Relaxed structures from a DFT study of an adlayer of Me-amd on Al-terminated NiAl(100)

They can include metastable forms and reference structures, such as a clean host or a free molecule. Learned potentials proposed many of the starting structures, and made any amorphous part.

A slab (Al72C12H27N6Ni54), relaxed in rev-vdW-DF2 with the first 72 atoms held:
171
Lattice="12.2214 0 0 0 12.2214 0 0 0 27.5" pbc="T T F"
Al 2.037 0 6
Al 6.111 0 6
Al 10.184 0 6
Al 0 2.037 6
Al 4.074 2.037 6
Al 8.148 2.037 6
Al 2.037 4.074 6
Al 6.111 4.074 6
Al 10.184 4.074 6
Al 0 6.111 6
Al 4.074 6.111 6
Al 8.148 6.111 6
Al 2.037 8.148 6
Al 6.111 8.148 6
Al 10.184 8.148 6
Al 0 10.184 6
Al 4.074 10.184 6
Al 8.148 10.184 6
Ni 0 0 7.44
Ni 4.074 0 7.44
Ni 8.148 0 7.44
Ni 2.037 2.037 7.44
Ni 6.111 2.037 7.44
Ni 10.184 2.037 7.44
Ni 0 4.074 7.44
Ni 4.074 4.074 7.44
Ni 8.148 4.074 7.44
Ni 2.037 6.111 7.44
Ni 6.111 6.111 7.44
Ni 10.184 6.111 7.44
Ni 0 8.148 7.44
Ni 4.074 8.148 7.44
Ni 8.148 8.148 7.44
Ni 2.037 10.184 7.44
Ni 6.111 10.184 7.44
Ni 10.184 10.184 7.44
Al 2.037 0 8.881
Al 6.111 0 8.881
Al 10.184 0 8.881
Al 0 2.037 8.881
Al 4.074 2.037 8.881
Al 8.148 2.037 8.881
Al 2.037 4.074 8.881
Al 6.111 4.074 8.881
Al 10.184 4.074 8.881
Al 0 6.111 8.881
Al 4.074 6.111 8.881
Al 8.148 6.111 8.881
Al 2.037 8.148 8.881
Al 6.111 8.148 8.881
Al 10.184 8.148 8.881
Al 0 10.184 8.881
Al 4.074 10.184 8.881
Al 8.148 10.184 8.881
Ni 0 0 10.321
Ni 4.074 0 10.321
Ni 8.148 0 10.321
Ni 2.037 2.037 10.321
Ni 6.111 2.037 10.321
Ni 10.184 2.037 10.321
Ni 0 4.074 10.321
Ni 4.074 4.074 10.321
Ni 8.148 4.074 10.321
Ni 2.037 6.111 10.321
Ni 6.111 6.111 10.321
Ni 10.184 6.111 10.321
Ni 0 8.148 10.321
Ni 4.074 8.148 10.321
Ni 8.148 8.148 10.321
Ni 2.037 10.184 10.321
Ni 6.111 10.184 10.321
Ni 10.184 10.184 10.321
Al 6.118 8.131 11.75
Al 2.06 12.214 11.747
Al 6.117 0.026 11.769
Al 4.09 2.038 11.776
Al 8.127 2.045 11.792
Al 12.216 2.039 11.768
Al 2.018 4.066 11.771
Al 6.103 4.075 11.78
Al 10.167 4.079 11.762
Al 4.101 6.092 11.776
Al 8.148 6.112 11.777
Al 12.216 6.109 11.759
Al 10.18 8.136 11.769
Al 2.027 8.164 11.777
Al 0.002 10.18 11.755
Al 4.054 10.189 11.756
Al 8.164 10.198 11.771
Al 10.195 12.214 11.798
Ni 6.094 10.172 13.043
Ni 0.106 0.013 13.19
Ni 2.063 2.002 13.241
Ni 12.145 4.065 13.213
Ni 2.082 6.127 13.168
Ni 4.066 8.143 13.218
Ni 12.183 8.133 13.239
Ni 4.046 0.016 13.273
Ni 8.185 0.05 13.322
Ni 10.143 2.059 13.26
Ni 3.984 4.018 13.287
Ni 8.176 4.103 13.306
Ni 10.173 6.097 13.315
Ni 6.157 6.192 13.28
Ni 8.171 8.143 13.281
Ni 10.136 10.123 13.278
Ni 2.093 10.21 13.306
Ni 6.094 1.998 13.366
Al 6.077 4.116 14.488
Al 0.069 6.109 14.541
Al -0.001 10.189 14.476
Al -0.001 2.024 14.585
Al 1.94 4.074 14.613
Al 4.076 6.102 14.621
Al 2.03 8.138 14.637
Al 6.104 8.247 14.616
Al 4.152 10.167 14.631
Al 8.073 10.203 14.623
Al 6.087 12.104 14.565
Al 10.286 12.204 14.613
Al 2.056 0.011 14.677
Al 4.052 2.024 14.695
Al 8.14 2.08 14.695
Al 10.186 4.064 14.677
Al 8.146 6.137 14.68
Al 10.186 8.114 14.678
N 2.213 0.182 16.613
N 3.793 1.914 16.624
N 8.471 2.107 16.622
N 10.113 3.78 16.611
N 8.248 6.403 16.612
N 9.95 8.014 16.61
H 4.748 3.769 16.783
H 0.518 11.196 16.792
H 6.788 0.888 16.899
H 7.139 4.651 16.87
H 11.198 5.552 16.875
H 11.786 8.971 16.874
C 9.435 2.808 17.238
C 8.985 7.328 17.242
C 3.043 1.006 17.267
C 7.719 1.145 17.431
C 4.448 2.94 17.442
C 10.995 4.619 17.425
C 7.358 5.575 17.428
C 10.841 8.841 17.425
C 1.367 11.518 17.416
H 8.267 0.196 17.577
H 11.973 4.141 17.617
H 6.392 6.071 17.637
H 10.424 9.847 17.618
H 1.903 10.61 17.746
H 5.354 2.569 17.951
H 3.764 3.369 18.192
H 0.934 12.031 18.289
H 7.438 1.557 18.414
H 10.531 4.899 18.386
H 7.826 5.275 18.381
H 11.096 8.36 18.383
C 9.79 2.468 18.668
C 8.698 7.631 18.696
C 3.133 0.909 18.772
H 9.659 1.395 18.85
H 10.833 2.723 18.883
H 7.637 7.474 18.918
H 8.941 8.674 18.927
H 4.093 1.288 19.138
H 3.03 12.09 19.101
H 2.334 1.494 19.259
H 9.154 3.009 19.39
H 9.285 6.991 19.377

A slab (Al72C16H36N8Ni54), relaxed in rev-vdW-DF2 with the first 72 atoms held:
186
Lattice="12.2214 0 0 0 12.2214 0 0 0 27.5" pbc="T T F"
Al 2.037 0 6
Al 6.111 0 6
Al 10.184 0 6
Al 0 2.037 6
Al 4.074 2.037 6
Al 8.148 2.037 6
Al 2.037 4.074 6
Al 6.111 4.074 6
Al 10.184 4.074 6
Al 0 6.111 6
Al 4.074 6.111 6
Al 8.148 6.111 6
Al 2.037 8.148 6
Al 6.111 8.148 6
Al 10.184 8.148 6
Al 0 10.184 6
Al 4.074 10.184 6
Al 8.148 10.184 6
Ni 0 0 7.44
Ni 4.074 0 7.44
Ni 8.148 0 7.44
Ni 2.037 2.037 7.44
Ni 6.111 2.037 7.44
Ni 10.184 2.037 7.44
Ni 0 4.074 7.44
Ni 4.074 4.074 7.44
Ni 8.148 4.074 7.44
Ni 2.037 6.111 7.44
Ni 6.111 6.111 7.44
Ni 10.184 6.111 7.44
Ni 0 8.148 7.44
Ni 4.074 8.148 7.44
Ni 8.148 8.148 7.44
Ni 2.037 10.184 7.44
Ni 6.111 10.184 7.44
Ni 10.184 10.184 7.44
Al 2.037 0 8.881
Al 6.111 0 8.881
Al 10.184 0 8.881
Al 0 2.037 8.881
Al 4.074 2.037 8.881
Al 8.148 2.037 8.881
Al 2.037 4.074 8.881
Al 6.111 4.074 8.881
Al 10.184 4.074 8.881
Al 0 6.111 8.881
Al 4.074 6.111 8.881
Al 8.148 6.111 8.881
Al 2.037 8.148 8.881
Al 6.111 8.148 8.881
Al 10.184 8.148 8.881
Al 0 10.184 8.881
Al 4.074 10.184 8.881
Al 8.148 10.184 8.881
Ni 0 0 10.321
Ni 4.074 0 10.321
Ni 8.148 0 10.321
Ni 2.037 2.037 10.321
Ni 6.111 2.037 10.321
Ni 10.184 2.037 10.321
Ni 0 4.074 10.321
Ni 4.074 4.074 10.321
Ni 8.148 4.074 10.321
Ni 2.037 6.111 10.321
Ni 6.111 6.111 10.321
Ni 10.184 6.111 10.321
Ni 0 8.148 10.321
Ni 4.074 8.148 10.321
Ni 8.148 8.148 10.321
Ni 2.037 10.184 10.321
Ni 6.111 10.184 10.321
Ni 10.184 10.184 10.321
Al 12.198 2.038 11.745
Al 10.207 4.072 11.745
Al 6.088 8.149 11.745
Al 4.097 10.183 11.745
Al 2.037 0 11.75
Al 10.17 0.004 11.775
Al 8.139 2.03 11.759
Al 4.056 2.05 11.785
Al 2.046 4.081 11.759
Al 6.129 4.061 11.785
Al 0.014 6.106 11.775
Al 4.059 6.115 11.775
Al 8.147 6.111 11.751
Al 2.028 8.141 11.759
Al 10.166 8.161 11.785
Al 0.019 10.171 11.785
Al 8.157 10.191 11.759
Al 6.126 12.217 11.775
Ni 12.19 0.019 13.247
Ni 1.94 2.001 13.157
Ni 8.245 4.11 13.158
Ni 6.078 6.129 13.248
Ni 10.216 6.092 13.247
Ni 8.049 8.111 13.158
Ni 2.135 10.221 13.158
Ni 4.107 12.203 13.248
Ni 8.149 0 13.316
Ni 6.023 1.979 13.282
Ni 10.211 2.054 13.29
Ni 4.162 4.132 13.282
Ni 12.196 4.057 13.29
Ni 2.037 6.111 13.316
Ni 12.132 8.089 13.282
Ni 4.099 8.166 13.29
Ni 6.085 10.167 13.29
Ni 10.274 10.243 13.283
Al 8.118 2.09 14.476
Al 2.067 4.021 14.475
Al 2.007 8.201 14.476
Al 8.178 10.131 14.476
Al 2.038 0.001 14.581
Al 3.967 2.046 14.622
Al 6.218 4.064 14.622
Al 8.147 6.111 14.582
Al 10.076 8.157 14.621
Al 0.109 10.175 14.621
Al 10.185 0.035 14.672
Al 0.002 2.023 14.652
Al 10.183 4.088 14.652
Al 0 6.075 14.671
Al 4.073 6.147 14.67
Al 6.112 8.133 14.653
Al 4.073 10.2 14.653
Al 6.113 12.185 14.669
N 10.499 0.079 16.606
N 12.135 1.755 16.591
N 10.272 4.357 16.591
N 11.91 6.032 16.605
N 4.379 6.194 16.604
N 6.021 7.864 16.592
N 4.162 10.472 16.592
N 5.808 12.139 16.603
H 7.512 1.09 16.872
H 9.261 2.553 16.858
H 0.926 3.559 16.855
H 2.68 5.011 16.87
H 1.38 7.224 16.874
H 3.141 8.674 16.863
H 7.042 9.663 16.858
H 8.814 11.099 16.874
C 11.46 0.784 17.221
C 10.948 5.328 17.22
C 5.34 6.897 17.222
C 4.843 11.44 17.22
C 6.583 0.856 17.415
C 0.774 2.616 17.404
C 9.411 3.498 17.404
C 3.605 5.254 17.416
C 0.454 6.978 17.416
C 6.884 8.721 17.406
C 3.296 9.619 17.406
C 9.737 11.351 17.418
H 6.057 1.816 17.572
H 1.773 2.172 17.575
H 8.411 3.941 17.572
H 4.138 4.297 17.579
H 12.137 7.933 17.574
H 7.881 8.272 17.579
H 2.298 10.068 17.573
H 10.28 10.4 17.579
H 6.869 0.428 18.39
H 0.313 2.872 18.373
H 9.869 3.246 18.376
H 3.314 5.683 18.389
H 0.743 6.554 18.392
H 6.423 8.979 18.375
H 3.752 9.366 18.379
H 9.444 11.777 18.392
C 11.812 0.45 18.654
C 10.595 5.664 18.652
C 5.686 6.565 18.656
C 4.492 11.78 18.652
H 4.633 0.63 18.835
H 5.548 5.493 18.843
H 10.722 6.738 18.833
H 11.69 11.597 18.835
H 0.632 0.715 18.87
H 9.552 5.405 18.866
H 6.731 6.815 18.871
H 3.445 11.534 18.863
H 11.169 0.985 19.374
H 11.233 5.126 19.375
H 5.052 7.114 19.373
H 5.12 11.231 19.375

A slab (Al72C16H36N8Ni54), relaxed in rev-vdW-DF2 with the first 72 atoms held:
186
Lattice="12.2214 0 0 0 12.2214 0 0 0 27.5" pbc="T T F"
Al 2.037 0 6
Al 6.111 0 6
Al 10.184 0 6
Al 0 2.037 6
Al 4.074 2.037 6
Al 8.148 2.037 6
Al 2.037 4.074 6
Al 6.111 4.074 6
Al 10.184 4.074 6
Al 0 6.111 6
Al 4.074 6.111 6
Al 8.148 6.111 6
Al 2.037 8.148 6
Al 6.111 8.148 6
Al 10.184 8.148 6
Al 0 10.184 6
Al 4.074 10.184 6
Al 8.148 10.184 6
Ni 0 0 7.44
Ni 4.074 0 7.44
Ni 8.148 0 7.44
Ni 2.037 2.037 7.44
Ni 6.111 2.037 7.44
Ni 10.184 2.037 7.44
Ni 0 4.074 7.44
Ni 4.074 4.074 7.44
Ni 8.148 4.074 7.44
Ni 2.037 6.111 7.44
Ni 6.111 6.111 7.44
Ni 10.184 6.111 7.44
Ni 0 8.148 7.44
Ni 4.074 8.148 7.44
Ni 8.148 8.148 7.44
Ni 2.037 10.184 7.44
Ni 6.111 10.184 7.44
Ni 10.184 10.184 7.44
Al 2.037 0 8.881
Al 6.111 0 8.881
Al 10.184 0 8.881
Al 0 2.037 8.881
Al 4.074 2.037 8.881
Al 8.148 2.037 8.881
Al 2.037 4.074 8.881
Al 6.111 4.074 8.881
Al 10.184 4.074 8.881
Al 0 6.111 8.881
Al 4.074 6.111 8.881
Al 8.148 6.111 8.881
Al 2.037 8.148 8.881
Al 6.111 8.148 8.881
Al 10.184 8.148 8.881
Al 0 10.184 8.881
Al 4.074 10.184 8.881
Al 8.148 10.184 8.881
Ni 0 0 10.321
Ni 4.074 0 10.321
Ni 8.148 0 10.321
Ni 2.037 2.037 10.321
Ni 6.111 2.037 10.321
Ni 10.184 2.037 10.321
Ni 0 4.074 10.321
Ni 4.074 4.074 10.321
Ni 8.148 4.074 10.321
Ni 2.037 6.111 10.321
Ni 6.111 6.111 10.321
Ni 10.184 6.111 10.321
Ni 0 8.148 10.321
Ni 4.074 8.148 10.321
Ni 8.148 8.148 10.321
Ni 2.037 10.184 10.321
Ni 6.111 10.184 10.321
Ni 10.184 10.184 10.321
Al 10.162 4.075 11.745
Al 8.171 6.109 11.745
Al 4.051 10.186 11.745
Al 2.06 12.22 11.745
Al 6.12 0.006 11.759
Al 0 2.037 11.751
Al 4.088 2.032 11.775
Al 8.133 2.041 11.775
Al 2.019 4.087 11.785
Al 6.102 4.067 11.76
Al 0.009 6.117 11.76
Al 4.092 6.097 11.785
Al 6.111 8.147 11.751
Al 10.199 8.143 11.775
Al 2.022 8.152 11.775
Al 8.129 10.197 11.785
Al 12.212 10.178 11.759
Al 10.203 12.208 11.785
Ni 0.098 0.036 13.158
Ni 2.07 2.018 13.248
Ni 10.152 2.055 13.247
Ni 12.124 4.037 13.158
Ni 6.209 6.147 13.158
Ni 8.181 8.128 13.248
Ni 4.042 8.166 13.247
Ni 6.013 10.148 13.158
Ni 8.236 0.058 13.282
Ni 6.111 2.036 13.317
Ni 3.985 4.015 13.283
Ni 8.174 4.091 13.29
Ni 10.159 6.093 13.29
Ni 2.126 6.169 13.282
Ni 0 8.147 13.317
Ni 10.096 10.125 13.283
Ni 2.063 10.202 13.29
Ni 4.048 12.204 13.29
Al 6.081 4.126 14.476
Al 0.03 6.057 14.476
Al 12.192 10.237 14.476
Al 6.141 12.168 14.476
Al 0 2.036 14.582
Al 1.929 4.083 14.622
Al 4.182 6.101 14.621
Al 6.111 8.147 14.582
Al 8.04 10.193 14.622
Al 10.293 12.211 14.621
Al 2.035 0.014 14.654
Al 4.074 2.001 14.672
Al 8.147 2.072 14.671
Al 10.187 4.059 14.653
Al 8.146 6.125 14.654
Al 10.185 8.111 14.672
Al 2.037 8.183 14.671
Al 4.076 10.169 14.653
N 2.129 0.278 16.593
N 3.768 1.952 16.607
N 8.459 2.115 16.605
N 10.101 3.786 16.592
N 8.239 6.389 16.593
N 9.879 8.063 16.606
N 2.348 8.225 16.605
N 3.99 9.896 16.592
H 6.763 0.93 16.875
H 5.461 3.143 16.871
H 7.224 4.587 16.855
H 11.119 5.585 16.862
H 0.652 7.041 16.875
H 11.571 9.254 16.871
H 1.113 10.697 16.855
H 5.008 11.695 16.862
C 2.81 1.244 17.224
C 9.424 2.815 17.22
C 8.92 7.356 17.224
C 3.313 8.925 17.22
C 7.691 1.171 17.416
C 4.538 2.894 17.419
C 10.966 4.64 17.405
C 7.38 5.528 17.406
C 1.579 7.282 17.416
C 10.648 9.005 17.419
C 4.856 10.75 17.405
C 1.27 11.638 17.406
H 8.224 0.213 17.572
H 4.001 3.847 17.585
H 11.965 4.192 17.57
H 6.383 5.974 17.583
H 2.112 6.324 17.573
H 10.111 9.958 17.585
H 5.855 10.302 17.57
H 0.273 12.084 17.584
H 7.405 1.595 18.393
H 4.835 2.464 18.39
H 10.511 4.891 18.379
H 7.844 5.268 18.373
H 1.294 7.706 18.393
H 10.944 8.576 18.39
H 4.401 11.001 18.379
H 1.734 11.377 18.372
C 2.468 1.571 18.661
C 9.78 2.474 18.651
C 8.577 7.683 18.66
C 3.669 8.584 18.65
H 9.645 1.401 18.831
H 2.599 2.643 18.85
H 3.533 7.511 18.831
H 8.707 8.756 18.849
H 1.426 1.312 18.881
H 10.825 2.724 18.86
H 7.535 7.424 18.88
H 4.715 8.834 18.86
H 3.11 1.025 19.373
H 9.149 3.017 19.376
H 9.219 7.138 19.374
H 3.039 9.127 19.376

A slab (Al72C16H36N8Ni54), relaxed in rev-vdW-DF2 with the first 72 atoms held:
186
Lattice="12.2214 0 0 0 12.2214 0 0 0 27.5" pbc="T T F"
Al 2.037 0 6
Al 6.111 0 6
Al 10.184 0 6
Al 0 2.037 6
Al 4.074 2.037 6
Al 8.148 2.037 6
Al 2.037 4.074 6
Al 6.111 4.074 6
Al 10.184 4.074 6
Al 0 6.111 6
Al 4.074 6.111 6
Al 8.148 6.111 6
Al 2.037 8.148 6
Al 6.111 8.148 6
Al 10.184 8.148 6
Al 0 10.184 6
Al 4.074 10.184 6
Al 8.148 10.184 6
Ni 0 0 7.44
Ni 4.074 0 7.44
Ni 8.148 0 7.44
Ni 2.037 2.037 7.44
Ni 6.111 2.037 7.44
Ni 10.184 2.037 7.44
Ni 0 4.074 7.44
Ni 4.074 4.074 7.44
Ni 8.148 4.074 7.44
Ni 2.037 6.111 7.44
Ni 6.111 6.111 7.44
Ni 10.184 6.111 7.44
Ni 0 8.148 7.44
Ni 4.074 8.148 7.44
Ni 8.148 8.148 7.44
Ni 2.037 10.184 7.44
Ni 6.111 10.184 7.44
Ni 10.184 10.184 7.44
Al 2.037 0 8.881
Al 6.111 0 8.881
Al 10.184 0 8.881
Al 0 2.037 8.881
Al 4.074 2.037 8.881
Al 8.148 2.037 8.881
Al 2.037 4.074 8.881
Al 6.111 4.074 8.881
Al 10.184 4.074 8.881
Al 0 6.111 8.881
Al 4.074 6.111 8.881
Al 8.148 6.111 8.881
Al 2.037 8.148 8.881
Al 6.111 8.148 8.881
Al 10.184 8.148 8.881
Al 0 10.184 8.881
Al 4.074 10.184 8.881
Al 8.148 10.184 8.881
Ni 0 0 10.321
Ni 4.074 0 10.321
Ni 8.148 0 10.321
Ni 2.037 2.037 10.321
Ni 6.111 2.037 10.321
Ni 10.184 2.037 10.321
Ni 0 4.074 10.321
Ni 4.074 4.074 10.321
Ni 8.148 4.074 10.321
Ni 2.037 6.111 10.321
Ni 6.111 6.111 10.321
Ni 10.184 6.111 10.321
Ni 0 8.148 10.321
Ni 4.074 8.148 10.321
Ni 8.148 8.148 10.321
Ni 2.037 10.184 10.321
Ni 6.111 10.184 10.321
Ni 10.184 10.184 10.321
Al 2.06 -0.001 11.745
Al 10.162 4.075 11.745
Al 8.171 6.109 11.745
Al 4.051 10.186 11.745
Al 6.12 0.007 11.759
Al 0 2.037 11.751
Al 4.088 2.033 11.775
Al 8.133 2.041 11.775
Al 2.019 4.087 11.785
Al 6.102 4.067 11.759
Al 0.009 6.117 11.759
Al 4.092 6.098 11.785
Al 6.111 8.148 11.751
Al 10.199 8.143 11.775
Al 2.022 8.152 11.775
Al 8.129 10.198 11.785
Al 12.212 10.178 11.76
Al 10.203 12.208 11.785
Ni 0.098 0.037 13.159
Ni 2.07 2.018 13.248
Ni 10.153 2.056 13.247
Ni 12.124 4.038 13.158
Ni 6.208 6.147 13.158
Ni 8.18 8.129 13.248
Ni 4.041 8.166 13.247
Ni 6.013 10.148 13.158
Ni 8.236 0.059 13.282
Ni 6.111 2.037 13.317
Ni 3.986 4.016 13.282
Ni 8.174 4.091 13.29
Ni 10.159 6.094 13.29
Ni 2.126 6.169 13.282
Ni 0 8.148 13.317
Ni 10.096 10.126 13.282
Ni 2.063 10.202 13.29
Ni 4.048 12.204 13.29
Al 6.081 4.127 14.476
Al 0.03 6.058 14.476
Al 12.192 10.238 14.477
Al 6.141 12.168 14.476
Al 0 2.037 14.582
Al 1.929 4.084 14.622
Al 4.182 6.101 14.622
Al 6.111 8.148 14.582
Al 8.04 10.194 14.621
Al 10.293 12.212 14.621
Al 2.035 0.015 14.654
Al 4.075 2.002 14.671
Al 8.148 2.073 14.671
Al 10.187 4.06 14.652
Al 8.146 6.125 14.653
Al 10.185 8.112 14.671
Al 2.037 8.183 14.671
Al 4.076 10.17 14.653
N 2.126 0.284 16.592
N 3.768 1.955 16.605
N 8.46 2.117 16.605
N 10.098 3.792 16.591
N 8.234 6.394 16.592
N 9.874 8.067 16.605
N 2.346 8.228 16.605
N 3.987 9.9 16.592
H 6.771 0.921 16.873
H 5.47 3.133 16.873
H 7.22 4.592 16.858
H 11.111 5.595 16.856
H 0.651 7.042 16.873
H 11.568 9.256 16.874
H 1.112 10.704 16.863
H 5.005 11.7 16.859
C 2.806 1.253 17.222
C 9.421 2.823 17.221
C 8.912 7.364 17.221
C 3.309 8.931 17.221
C 7.696 1.17 17.417
C 4.543 2.894 17.417
C 10.959 4.652 17.404
C 7.373 5.536 17.405
C 1.577 7.285 17.417
C 10.642 9.011 17.418
C 4.851 10.756 17.405
C 1.263 11.65 17.406
H 8.235 0.217 17.577
H 4.013 3.853 17.577
H 11.958 4.207 17.573
H 6.374 5.981 17.575
H 2.111 6.329 17.576
H 10.106 9.966 17.579
H 5.849 10.309 17.574
H 0.263 12.096 17.571
H 7.404 1.595 18.392
H 4.83 2.466 18.392
H 10.5 4.907 18.374
H 7.832 5.281 18.375
H 1.287 7.712 18.392
H 10.932 8.584 18.392
H 4.393 11.011 18.376
H 1.718 11.4 18.379
C 2.454 1.587 18.655
C 9.772 2.489 18.654
C 8.56 7.7 18.654
C 3.66 8.594 18.653
H 9.645 1.415 18.837
H 2.612 2.655 18.849
H 3.527 7.521 18.836
H 8.69 8.773 18.836
H 1.402 1.357 18.857
H 10.814 2.749 18.87
H 7.516 7.443 18.867
H 4.704 8.848 18.867
H 3.068 1.021 19.376
H 9.132 3.028 19.374
H 9.196 7.159 19.375
H 3.025 9.137 19.375

A slab (Al72C20H45N10Ni54), relaxed in rev-vdW-DF2 with the first 72 atoms held:
201
Lattice="12.2214 0 0 0 12.2214 0 0 0 27.5" pbc="T T F"
Al 2.037 0 6
Al 6.111 0 6
Al 10.184 0 6
Al 0 2.037 6
Al 4.074 2.037 6
Al 8.148 2.037 6
Al 2.037 4.074 6
Al 6.111 4.074 6
Al 10.184 4.074 6
Al 0 6.111 6
Al 4.074 6.111 6
Al 8.148 6.111 6
Al 2.037 8.148 6
Al 6.111 8.148 6
Al 10.184 8.148 6
Al 0 10.184 6
Al 4.074 10.184 6
Al 8.148 10.184 6
Ni 0 0 7.44
Ni 4.074 0 7.44
Ni 8.148 0 7.44
Ni 2.037 2.037 7.44
Ni 6.111 2.037 7.44
Ni 10.184 2.037 7.44
Ni 0 4.074 7.44
Ni 4.074 4.074 7.44
Ni 8.148 4.074 7.44
Ni 2.037 6.111 7.44
Ni 6.111 6.111 7.44
Ni 10.184 6.111 7.44
Ni 0 8.148 7.44
Ni 4.074 8.148 7.44
Ni 8.148 8.148 7.44
Ni 2.037 10.184 7.44
Ni 6.111 10.184 7.44
Ni 10.184 10.184 7.44
Al 2.037 0 8.881
Al 6.111 0 8.881
Al 10.184 0 8.881
Al 0 2.037 8.881
Al 4.074 2.037 8.881
Al 8.148 2.037 8.881
Al 2.037 4.074 8.881
Al 6.111 4.074 8.881
Al 10.184 4.074 8.881
Al 0 6.111 8.881
Al 4.074 6.111 8.881
Al 8.148 6.111 8.881
Al 2.037 8.148 8.881
Al 6.111 8.148 8.881
Al 10.184 8.148 8.881
Al 0 10.184 8.881
Al 4.074 10.184 8.881
Al 8.148 10.184 8.881
Ni 0 0 10.321
Ni 4.074 0 10.321
Ni 8.148 0 10.321
Ni 2.037 2.037 10.321
Ni 6.111 2.037 10.321
Ni 10.184 2.037 10.321
Ni 0 4.074 10.321
Ni 4.074 4.074 10.321
Ni 8.148 4.074 10.321
Ni 2.037 6.111 10.321
Ni 6.111 6.111 10.321
Ni 10.184 6.111 10.321
Ni 0 8.148 10.321
Ni 4.074 8.148 10.321
Ni 8.148 8.148 10.321
Ni 2.037 10.184 10.321
Ni 6.111 10.184 10.321
Ni 10.184 10.184 10.321
Al 4.076 2.027 11.724
Al 8.155 2.034 11.74
Al 12.213 2.022 11.742
Al 2.024 4.11 11.728
Al 6.115 12.191 11.738
Al 2.02 0.001 11.784
Al 10.186 0.004 11.78
Al 6.122 4.055 11.753
Al 10.2 4.083 11.764
Al 0 6.118 11.776
Al 4.048 6.137 11.758
Al 8.138 6.142 11.767
Al 6.127 8.147 11.784
Al 10.187 8.148 11.769
Al 2.04 8.154 11.785
Al 0.013 10.169 11.79
Al 4.07 10.153 11.784
Al 8.15 10.189 11.769
Ni 6.077 1.951 13.14
Ni 2.07 2.146 13.098
Ni 4.05 4.101 13.194
Ni 8.211 4.111 13.205
Ni 5.999 6.025 13.209
Ni 4.105 12.163 13.21
Ni 10.19 2.07 13.268
Ni 0.003 4.104 13.289
Ni 2.022 6.061 13.307
Ni 10.189 6.103 13.315
Ni 4.113 8.143 13.333
Ni 12.185 8.111 13.274
Ni 8.236 8.266 13.29
Ni 2.06 10.249 13.345
Ni 6.132 10.218 13.309
Ni 10.186 10.199 13.307
Ni 12.168 12.106 13.336
Ni 8.116 12.19 13.268
Al 0.06 2.01 14.434
Al 4.058 2.036 14.502
Al 8.105 2.055 14.454
Al 8.048 6.131 14.495
Al 2.032 8.14 14.509
Al 6.183 8.111 14.524
Al 6.078 0.037 14.645
Al 10.134 0.033 14.629
Al 2.067 0.145 14.576
Al 2.064 4.041 14.626
Al 6.121 3.975 14.55
Al 10.201 8.151 14.647
Al 10.196 4.079 14.679
Al 0.002 6.09 14.685
Al 4.056 6.074 14.673
Al 0.01 10.106 14.708
Al 4.105 10.185 14.686
Al 8.153 10.249 14.732
N 9.96 0.028 16.571
N 5.587 0.175 16.561
N 2.447 3.976 16.554
N 10.296 4.308 16.638
N 4.146 5.588 16.592
N 12.134 5.766 16.645
N 10.296 8.296 16.586
N 4.241 10.481 16.614
N 12.026 9.866 16.655
N 8.237 10.671 16.689
H 11.915 0.713 16.814
H 0.646 2.965 16.835
H 8.563 3.15 16.787
H 9.326 6.464 16.759
H 1.732 6.79 16.754
H 7.14 1.526 16.871
H 5.568 7.097 16.851
H 3.405 8.586 16.927
H 1.617 10.885 16.88
H 6.801 9.186 16.971
H 10.693 1.935 17.17
H 5.555 2.209 17.231
C 3.456 4.597 17.178
C 4.727 11.595 17.195
C 10.925 0.866 17.276
C 6.16 1.287 17.316
C 1.62 3.063 17.341
C 11.219 5.041 17.297
C 9.383 7.416 17.306
H 8.359 7.807 17.334
C 11.094 9.119 17.272
C 9.027 11.593 17.269
H 2.055 2.046 17.395
C 9.175 3.799 17.43
C 5.197 6.214 17.394
C 0.924 6.474 17.431
H 6.072 5.55 17.532
C 3.887 9.385 17.513
C 0.803 10.5 17.513
C 7.327 9.947 17.571
H 8.508 4.615 17.774
H 0.518 7.383 17.901
H 4.788 8.96 17.988
H 6.558 10.595 18.012
H 0.41 11.351 18.094
H 1.382 5.845 18.209
H 1.235 9.776 18.224
H 11.016 0.625 18.346
H 9.487 3.215 18.312
H 9.709 7.198 18.332
H 3.198 9.67 18.321
H 6.317 1.044 18.378
H 1.429 3.437 18.361
H 4.829 6.544 18.382
H 7.851 9.44 18.398
C 3.847 4.167 18.576
C 4.259 11.962 18.59
H 4.173 0.83 18.682
H 4.938 4.188 18.692
C 8.831 11.957 18.73
H 3.502 3.152 18.795
C 11.19 5.011 18.812
C 10.96 9.2 18.781
H 3.273 11.529 18.79
H 8.906 0.824 18.858
H 9.91 9.124 19.085
H 7.852 11.643 19.102
H 11.476 4.01 19.178
H 10.178 5.208 19.189
H 11.359 10.144 19.166
H 3.425 4.842 19.341
H 11.864 5.743 19.262
H 11.506 8.387 19.291
H 9.589 11.496 19.381
H 4.944 11.613 19.383
